{"compound": "clean (0001) surface of ruthenium", "system": "tetrakis(dimethylamido)hafnium adsorbed on a full inhibitor layer of (diethylamino)trimethylsilane (bound by SiMe3(NEt2) → SiC7H18N* + ½ H2; 1.9 per nm²), less one molecule per cell,, 1.57 nm² cell", "method": "transition-state theory on optB88-vdW//r2SCAN+rVV10", "remark": "not checked against measurements; the inhibitors move aside, over an unknown barrier; with estimated vibrations", "Arrhenius activation energy of molecular desorption (250 °C) [eV]": 3.13, "log10 of the rate constant of molecular desorption in s⁻¹ (150 °C)": -13.7, "log10 of the rate constant of molecular desorption in s⁻¹ (250 °C)": -6.5, "log10 of the rate constant of molecular desorption in s⁻¹ (350 °C)": -1.7}
{"compound": "clean (111) surface of rhodium", "system": "reaction Hf(NMe2)4 → Hf(NMe2)3* + NMe2* (Hf(NMe2)4 = tetrakis(dimethylamido)hafnium) at a full inhibitor layer of butanethiol (bound by BuSH → C4H9S* + ½ H2; 7.0 per nm²), less one molecule per cell,, 0.99 nm² cell, gas at 10 Pa", "method": "transition-state theory on rev-vdW-DF2//r2SCAN+rVV10", "remark": "not checked against measurements; a surface atom is drawn up, over an unknown barrier; from a constrained structure, not a true saddle; its electronic state is in doubt; r2SCAN+rVV10's magnetism here may be an artefact; the final products' energy is unknown; the reference layer relaxed to a lower form; with estimated vibrations", "log10 of the net rate per site in s⁻¹, ignoring competing reactions (150 °C)": -74.9, "log10 of the net rate per site in s⁻¹, ignoring competing reactions (250 °C)": -61.9, "log10 of the net rate per site in s⁻¹, ignoring competing reactions (350 °C)": -53.0}
{"compound": "clean (110) surface of tungsten", "system": "reaction HfCpCl3 → C5H4Cl3Hf* + H* (by C-H scission; HfCpCl3 = trichloro(cyclopentadienyl)hafnium) at a full inhibitor layer of aniline (bound by aniline → C6H6N* + ½ H2; 2.7 per nm²), 1.48 nm² cell, gas at 10 Pa", "method": "transition-state theory on rev-vdW-DF2//r2SCAN+rVV10", "remark": "not checked against measurements; with estimated vibrations", "Arrhenius activation energy of the reaction from the adsorbed state (250 °C) [eV]": 1.41, "log10 of the rate constant of the reaction from the adsorbed state in s⁻¹ (250 °C)": -1.4, "log10 of the reverse rate constant in s⁻¹ (250 °C)": 5.9, "log10 of the reaction probability per collision (250 °C)": -13.9}
{"compound": "bare TiN(100) slab", "system": "inhibitor layer of (dimethylamino)dimethyl(3,3,3-trifluoropropyl)silane (bound by SiMe2(C2H4CF3)(NMe2) → SiC7H15NF3* + ½ H2), 1.78 nm² cell", "method": "r2SCAN+rVV10", "remark": "this method missed its lab check on layers' densities and losses; this layer may not form", "reaction energy per added molecule (from 0 to 0.6 per nm²) [eV]": -1.19}
{"compound": "amorphous Al2O3 with 7.2 OH per nm²", "system": "reaction [C8H18O3P]* + Mo(CO)6 → [C8H18O3P]Mo(CO)5* + CO at a full inhibitor layer of octylphosphonic acid (bound by OctPO3H2 → OctPO3H2*; 4.5 per nm²), less one molecule per cell,, 1.11 nm² cell, gas at 10 Pa", "method": "transition-state theory on r2SCAN+rVV10", "remark": "not checked against measurements; one patch of a glass that a learned potential made; the reference layer relaxed to a lower form; the slab has a lower form; with estimated vibrations", "Arrhenius activation energy of the reaction from the adsorbed state (250 °C) [eV]": 1.71, "log10 of the prefactor of the reaction from the adsorbed state in s⁻¹ (250 °C)": 12.3, "log10 of the rate constant of the reaction from the adsorbed state in s⁻¹ (250 °C)": -4.2, "log10 of the reverse rate constant in s⁻¹ (250 °C)": 10.9, "log10 of the reaction probability per collision (250 °C)": -15.9}
{"compound": "hydroxylated monoclinic ZrO2(-111), with 4.5 bridging OH per nm²", "system": "H2O adsorbed on a full inhibitor layer of ethanol (bound by EtOH + OH* → C2H5O* + H2O; 4.5 per nm²), 1.33 nm² cell", "method": "r2SCAN+rVV10", "shortest distance from the molecule's O to the surface's Zr [Å]": 2.28, "shortest distance from the molecule's H to the surface's O [Å]": 1.50, "elongation of the molecule's most stretched O-H bond on adsorption [%]": 8, "net Bader charge of the adsorbed molecule [e]": 0.00}
{"compound": "clean (110) surface of molybdenum", "system": "reaction C5H9O* → C4H9* + CO* at a full inhibitor layer of pivalic acid (bound by tBuCOOH → C5H9O* + O* + ½ H2; 2.6 per nm²), 1.54 nm² cell", "method": "transition-state theory on optB88-vdW//r2SCAN+rVV10", "remark": "r2SCAN+rVV10 missed its lab check on layers' densities and losses; faster ways of decomposing weren't searched; the product can fall back, so it assumes a further step that takes 1 s; the products may lie far above their lowest places; with estimated vibrations", "log10 of the net rate per site in s⁻¹, ignoring competing reactions (150 °C)": -18.1, "log10 of the net rate per site in s⁻¹, ignoring competing reactions (250 °C)": -14.7, "log10 of the net rate per site in s⁻¹, ignoring competing reactions (350 °C)": -12.3, "log10 of the net rate per site in s⁻¹, ignoring competing reactions (450 °C)": -10.7}
{"compound": "a-HfO₂ (6.7 OH/nm²)", "system": "HfI4 adsorbed on a full inhibitor layer of bis(dimethylamino)dimethylsilane (bound by SiMe2(NMe2)2 + H* → SiC4H12N* + C2H7N; 1.7 per nm²), less one molecule per cell,, 1.19 nm² cell, gas at 10 Pa", "method": "transition-state theory on rev-vdW-DF2//r2SCAN+rVV10", "remark": "not checked against measurements; one patch of a glass that a learned potential made; with estimated vibrations", "log10 of the equilibrium fractional coverage by the intact molecule, ignoring reactions (250 °C)": -4.6}
{"compound": "a-Ta₂O₅ (4.7 OH/nm²)", "system": "reaction Mo(MeCp)(CO)2(NO) → Mo(MeCp)(CO)(NO)* + CO (Mo(MeCp)(CO)2(NO) = dicarbonyl(methylcyclopentadienyl)(nitrosyl)molybdenum), 1.27 nm² cell", "method": "HSE06-D3(BJ)//r2SCAN+rVV10", "remark": "r2SCAN+rVV10 missed its lab check on barriers; one patch of a glass that a learned potential made; other bonds change too; the slab has a lower form", "activation barrier (from the adsorbed state) [eV]": 1.54, "transition-state energy (relative to the separated reactants) [eV]": 0.02}
{"compound": "bare Cu(111)", "system": "reaction C6H5S* + H2 → PhSH + H* at a full inhibitor layer of benzenethiol (bound by PhSH → C6H5S* + ½ H2; 5.4 per nm²), 1.48 nm² cell, gas at 10 Pa", "method": "transition-state theory on rev-vdW-DF2//r2SCAN+rVV10", "remark": "r2SCAN+rVV10 missed its lab check on layers' densities and losses; a higher saddle may lie on the way; may be too slow, as its settled product isn't used", "log10 of the reverse rate constant in s⁻¹ (250 °C)": 7.1, "log10 of the reaction probability per collision (250 °C)": -11.1}
{"compound": "OH/H-terminated Si(100)-(2×1) (one of each per dimer, all OH on the same side of the dimer row)", "system": "reaction Ru(tmm)(CO)3 → Ru(tmm)(CO)2* + CO (Ru(tmm)(CO)3 = tricarbonyl(trimethylenemethane)ruthenium), 1.18 nm² cell, gas at 10 Pa", "method": "transition-state theory on r2SCAN+rVV10", "remark": "this method missed its lab check on sticking probabilities", "Arrhenius activation energy of the reaction from the adsorbed state (250 °C) [eV]": 1.70, "log10 of the prefactor of the reaction from the adsorbed state in s⁻¹ (250 °C)": 13.0, "log10 of the rate constant of the reaction from the adsorbed state in s⁻¹ (250 °C)": -3.3, "log10 of the reverse rate constant in s⁻¹ (250 °C)": 8.6, "log10 of the reaction probability per collision (250 °C)": -16.3}
{"compound": "amorphous WO₃ surface bearing 4.1 OH groups per square nanometer, a model of the native oxide on W metal", "system": "tricarbonyl(trimethylenemethane)ruthenium adsorbed on a full inhibitor layer of 3-hexyne (bound by hexyne + H* → C6H11*; 2.7 per nm²), less one molecule per cell,, 1.46 nm² cell, gas at 10 Pa", "method": "transition-state theory on HSE06-D3(BJ)//r2SCAN+rVV10", "remark": "not checked against measurements; one patch of a glass that a learned potential made; with estimated vibrations", "log10 of the equilibrium fractional coverage by the intact molecule, ignoring reactions (250 °C)": -7.3}
{"compound": "unpassivated (010)-oriented NiSi (Pnma axes, with b the smallest lattice constant)", "system": "reaction C4H9S* → C4H8 + SH* at a full inhibitor layer of butanethiol (bound by BuSH → C4H9S* + H*; 4.4 per nm²), 1.13 nm² cell", "method": "transition-state theory on r2SCAN+rVV10", "remark": "this method missed its lab check on layers' densities and losses; the slab has a lower form; with estimated vibrations", "Arrhenius activation energy of the forward reaction (250 °C) [eV]": 1.38, "log10 of the prefactor of the forward reaction in s⁻¹ (250 °C)": 13.5, "log10 of the rate constant of the forward reaction in s⁻¹ (250 °C)": 0.2, "log10 of the reverse rate constant in s⁻¹ (250 °C)": 8.8, "Arrhenius activation energy of desorption of the gaseous product (250 °C) [eV]": 0.56, "log10 of the prefactor of desorption of the gaseous product in s⁻¹ (250 °C)": 17.1}
{"compound": "bare Co(0001)", "system": "dicobalt hexacarbonyl tert-butylacetylene adsorbed, 1.47 nm² cell, gas at 10 Pa", "method": "transition-state theory on r2SCAN+rVV10", "log10 of the equilibrium fractional coverage by the intact molecule, ignoring reactions (250 °C)": 0.0}
{"compound": "a-SiO₂ (4.1 OH/nm²)", "system": "MoO2Cl2 adsorbed on a full inhibitor layer of (dimethylamino)dimethyl(octyl)silane (bound by SiMe2(nOct)(NMe2) + H* → SiC10H23* + C2H7N; 2.8 per nm²), 1.45 nm² cell", "method": "transition-state theory on HSE06-D3(BJ)//r2SCAN+rVV10", "remark": "not checked against measurements; one patch of a glass that a learned potential made; the slab has a lower form; with estimated vibrations", "Arrhenius activation energy of molecular desorption (400 °C) [eV]": 0.66, "log10 of the rate constant of molecular desorption in s⁻¹ (250 °C)": 10.1, "log10 of the rate constant of molecular desorption in s⁻¹ (400 °C)": 11.5, "log10 of the rate constant of molecular desorption in s⁻¹ (550 °C)": 12.4}
{"compound": "uncovered cubic TaN(100) in a distorted form", "system": "tetrakis(dimethylamido)hafnium adsorbed on a full inhibitor layer of ethanol (bound by EtOH → C2H5O* + ½ H2; 7.8 per nm²), 1.54 nm² cell, gas at 10 Pa", "method": "transition-state theory on rev-vdW-DF2//r2SCAN+rVV10", "remark": "not checked against measurements; its electronic state is in doubt; the ideal slab's distortion is peculiar to this cell; with estimated vibrations", "log10 of the equilibrium fractional coverage by the intact molecule, ignoring reactions (250 °C)": -11.3}
{"compound": "amorphous Si3N4 with 4.3 NH2 and 4.3 NH per nm²", "system": "reaction [C6H5O]* + HfCl4 → Cl* + [C6H5O]HfCl3 at a full inhibitor layer of phenol (bound by phenol → C6H5O* + H*; 1.7 per nm²), less one molecule per cell,, 1.16 nm² cell", "method": "r2SCAN+rVV10", "remark": "an unconfirmed saddle; one patch of a glass that a learned potential made; the slab has a lower form", "reacting Hf-O distance at the transition state [Å]": 2.01, "reacting Cl-Si distance at the transition state [Å]": 3.42, "reacting Hf-Cl distance at the transition state [Å]": 2.55, "reacting O-Si distance at the transition state [Å]": 5.48}
{"compound": "La₂O₃(0001) (hexagonal, hydroxylated, 10.0 OH/nm²)", "system": "reaction O-H* + HfCp(NMe2)3 → O-Hf(C5H5)(NMe2)2* + HNMe2 (HfCp(NMe2)3 = (cyclopentadienyl)tris(dimethylamido)hafnium), 1.20 nm² cell", "method": "r2SCAN+rVV10", "remark": "not checked against measurements; the slab has a lower form; the surface has many forms, and lower ones may exist", "reaction energy (from the separated reactants to the adsorbed products) [eV]": -1.87, "reaction energy (from the separated reactants to the separated products) [eV]": -1.76, "desorption energy of the gaseous product [eV]": 0.11}
{"compound": "a-TiO₂ (4.1 OH/nm²)", "system": "reaction O-H* + TiCl4 → O-TiCl3* + HCl at a full inhibitor layer of (dimethylamino)trimethylsilane (bound by SiMe3(NMe2) + H* → SiC3H9* + C2H7N; 3.4 per nm²), less one molecule per cell,, 1.46 nm² cell, gas at 10 Pa", "method": "transition-state theory on ωB97M-V//r2SCAN+rVV10", "remark": "not checked against measurements; one patch of a glass that a learned potential made; with estimated vibrations", "Arrhenius activation energy of the reaction from the adsorbed state (250 °C) [eV]": 0.97, "log10 of the rate constant of the reaction from the adsorbed state in s⁻¹ (250 °C)": 3.8, "log10 of the reverse rate constant in s⁻¹ (250 °C)": 5.4, "log10 of the reaction probability per collision (250 °C)": -2.9}
{"compound": "a-MoO₃ with 4.1 OH/nm² (Mo native oxide model)", "system": "reaction MoCl5 → MoCl4* + Cl* at a full inhibitor layer of (dimethylamino)trimethylsilane (bound by SiMe3(NMe2) + H* → SiC3H9* + C2H7N; 2.7 per nm²), 1.46 nm² cell", "method": "r2SCAN+rVV10", "remark": "not checked against measurements; from a constrained structure, not a true saddle; may be too low, as electrons probably enter the slab's coarsely sampled conduction band; one patch of a glass that a learned potential made", "transition-state energy (relative to the separated reactants) [eV]": 0.36, "activation barrier (from the adsorbed state) [eV]": 1.07, "shift of the transition-state energy by the inhibitor (inhibited less uninhibited surface, each at its best site) [eV]": 1.13}
{"compound": "wurtzite CoO(0001) with 5.7 bridging OH per nm² (a model of cobalt's native oxide), carrying the product of MoO2Cl2 → MoO2Cl* + Cl*", "system": "reaction MoO2Cl* + H2 → MoHO2* + HCl, 1.40 nm² cell, gas at 10 Pa", "method": "transition-state theory on rev-vdW-DF2//r2SCAN+rVV10", "remark": "not checked against measurements; this method nearly closes the oxide's gap", "log10 of the net rate per site in s⁻¹, ignoring competing reactions (150 °C)": -12.3, "log10 of the net rate per site in s⁻¹, ignoring competing reactions (250 °C)": -9.5, "log10 of the net rate per site in s⁻¹, ignoring competing reactions (350 °C)": -7.6, "log10 of the net rate per site in s⁻¹, ignoring competing reactions (450 °C)": -6.2}
{"compound": "Ge(100)-(2×1), with one H on each dimer atom", "system": "reaction Ge-H* + MoO2Cl2 → Ge-Cl* + MoHO2Cl, 1.28 nm² cell, gas at 10 Pa", "method": "transition-state theory on HSE06-D3(BJ)//r2SCAN+rVV10", "remark": "r2SCAN+rVV10 missed its lab check on sticking probabilities", "log10 of the net rate per site in s⁻¹, ignoring competing reactions (150 °C)": -3.0, "log10 of the net rate per site in s⁻¹, ignoring competing reactions (250 °C)": -2.5, "log10 of the net rate per site in s⁻¹, ignoring competing reactions (350 °C)": -2.1, "log10 of the net rate per site in s⁻¹, ignoring competing reactions (450 °C)": -1.8}